First-principles data

DFT-PBEsol predicts that BaNiO3 [P63mc] (+2% biaxial strain in the (0001) plane) (remark: without LO-TO splitting) has a maximum zone-center phonon frequency (no LO-TO splitting) of 634 cm⁻¹.
DFT-HSE06 predicts that Fe<sub>3</sub>GaAl<sub>2</sub> [P4/mmm, no. 123] (remark: doubtful: it relaxed to a cell whose proportions differ from the given one's by over 8%) has an elastic tensor component C<sub>44</sub> of 57.62 GPa and a largest local magnetic moment (spin contribution) of 2.882 μB.
MS2 predicts that IrPSe [Pmn2<sub>1</sub>, no. 31] (in the IrPTe lattice) has a computed VBM–CBM gap of 0.7 eV.
DFT-HSE06 predicts that RbKNaAs [P6<sub>3</sub>mc, no. 186] (in the RbKNaSb lattice) (remark: without LO-TO splitting) has a maximum zone-center phonon frequency (no LO-TO splitting) of 121 cm⁻¹.
PET-OMat-S (machine-learned potential) gives ordered CdSi<sub>0.5</sub>Ge<sub>0.5</sub>PBi [C2, no. 5] a G<sub>VRH</sub> of 17.73 GPa, an aggregate Young's modulus Y (VRH) of 46.96 GPa, a Γ-point frequency of the computational cell's topmost phonon branch of 389.2 cm⁻¹, an energy of mixing ΔE<sub>mix</sub> (reference states: CdGePBi and CdSiPBi, both in space group I212121) of -0.783 meV atom⁻¹, a Poisson's ratio ν<sub>H</sub> in the Hill approximation of 0.324 and an isotropic aggregate V<sub>P</sub> of 3.400 km/s.
PET-MAD-S 1.6 (machine-learned potential) predicts that ordered Ga<sub>0.5</sub>Al<sub>0.5</sub>N [Pmmn, no. 59] (at 2 gigapascals) has an average lattice thermal conductivity at 300 K of 16.32 W m-1 K-1 and an average κ<sub>L</sub> at 300 K (isotopically pure) of 16.41 W m-1 K-1.
DFT (LDA) predicts that BaIrNiAu [R3m, no. 160] (in the BaIrNiCu lattice) has an electronic DOS in a window of about ±0.2 eV centered on the Fermi energy of 0.640 states/eV per atom and a Fermi velocity averaged over the Fermi surface of 2.930 10⁵ m/s.
DFT-r2SCAN gives AlTaO4 [C2/c] (remark: doubtful) a static k value of 21.
DFT-r2SCAN predicts that ordered ZrSi<sub>1.5</sub>Ge<sub>0.5</sub>C<sub>2</sub> [R3m, no. 160] (at 6 gigapascals) (remark: doubtful: two programs disagree under PBEsol) has a c-axis lattice parameter of 42.55 Å.
BEEF-vdW gives TiAs<sub>2</sub>S<sub>6</sub> [R3, no. 146] (+1.5% isotropic strain within the (0001) plane) a min. optical phonon freq. at Γ (imag. as negative) of 88.72 cm⁻¹.
SevenNet-l3i5 (machine-learned potential) gives ScAlO<sub>3</sub> (scandium aluminate) [Pm-3m, no. 221] (remark: without LO-TO splitting) a maximum zone-center phonon frequency (no LO-TO splitting) of 816 cm⁻¹.
r2SCAN-L gives MgYZn2Ga [I-4m2] an electronic DOS in a window of about ±0.2 eV centered on the Fermi energy of 0.429 states/eV per atom.
GFN1-xTB (tight binding) gives Sn3SiGe4 [Pmm2] a V/N of 27 Å3/atom.
optPBE-vdW gives Mg3ZnSe4 [Amm2] (+1% biaxial strain in the (010) plane) an E<sub>strained</sub> − E<sub>unstrained</sub> of 1.167 meV atom⁻¹ and an average in-plane stress (tensile positive) of 0.702 GPa.
r2SCAN+rVV10 gives Zr<sub>2</sub>Al [I4/mcm, no. 140] an electronic DOS in a window of about ±0.2 eV centered on the Fermi energy of 1.031 states/eV per atom.
MACE-MPA-0 (machine-learned potential) predicts that Hf<sub>3</sub>Co<sub>4</sub>Zn [R-3m, no. 166] has a heat of formation of -0.4 eV per atom.
DFT-HSE06 predicts that Ag<sub>2</sub>HgSnS<sub>3</sub>Se [Cm, no. 8] (+2% axial strain in the [010] direction) has a computed minimum direct band gap of 0.856 eV, an E<sub>strained</sub> − E<sub>unstrained</sub> of 1.466 meV atom⁻¹ and an axial stress under uniaxial loading (tensile positive) of 0.955 GPa.
r2SCAN+SOC gives Rb<sub>2</sub>GaF<sub>5</sub> [P4/mmm, no. 123] a CBM effective mass of 0.57 m_e.
DFT-HSE06 predicts that WMo<sub>5</sub>C<sub>6</sub> [P-6m2, no. 187] has a V/N of 10 Å3/atom.
PET-OMat-S (machine-learned potential) predicts that Pb2HgSeTe2 [Imm2] has a min. optical phonon freq. at Γ (imag. as negative) of -26.71 cm⁻¹.
As measured, MgSnO3 (phase not stated) has an optical gap of 3.38 eV (film, direct allowed, spray-deposited from 1:1 Mg:Sn solution, annealed at 500 C, Tauc plot). DSH gives MgSnO<sub>3</sub> (magnesium metastannate) [P2<sub>1</sub>/m, no. 11] (-2.4% axial strain in the [010] direction) a computed VBM–CBM gap of 6.0 eV.
DFT-r2SCAN predicts that CsRb3Ni2O4 [Amm2] has a heat of formation of -1.3 eV per atom.
HSE12s gives PtAl4Si [P4/mmm] a V/N of 17 Å3/atom.
DFT-r2SCAN gives InAl5As6 [P3m1] a V/N of 24 Å3/atom.
AM05 predicts that ZrPdAgSn [F-43m] has a computed VBM–CBM gap of 0.0 eV.
DFT-PBEsol gives V<sub>3</sub>Li [Cmmm, no. 65] a V/N of 14 Å3/atom.
DFT-PBEsol gives CoPtFe [Imm2, no. 44] a min. optical phonon freq. at Γ (imag. as negative) of 152.1 cm⁻¹.
SevenNet-l3i5 (machine-learned potential) gives CaCd<sub>7</sub>O<sub>8</sub> [P3m1, no. 156] a V/N of 17 Å3/atom.
DFT (LDA) predicts that YPdCd<sub>4</sub> [F-43m, no. 216] (in the YPdAu<sub>4</sub> lattice) has an electronic DOS in a window of about ±0.2 eV centered on the Fermi energy of 0.662 states/eV per atom.
OFR2 predicts that Sr<sub>2</sub>NbO<sub>4</sub> [I4/mmm, no. 139] (+1% axial strain in the [110] direction) has a computed VBM–CBM gap of 0.0 eV.
DFT-HSE06 gives InGa3As4 [Amm2] (remark: doubtful: it includes the strain energy of another functional's geometry) an energy of mixing ΔE<sub>mix</sub> (reference states: InAs and GaAs, both in space group P42/mnm) of 18.93 meV atom⁻¹.
DFT-HSE06 predicts that Sc4As3Se [Cmmm] has a heat of formation of -1.7 eV per atom.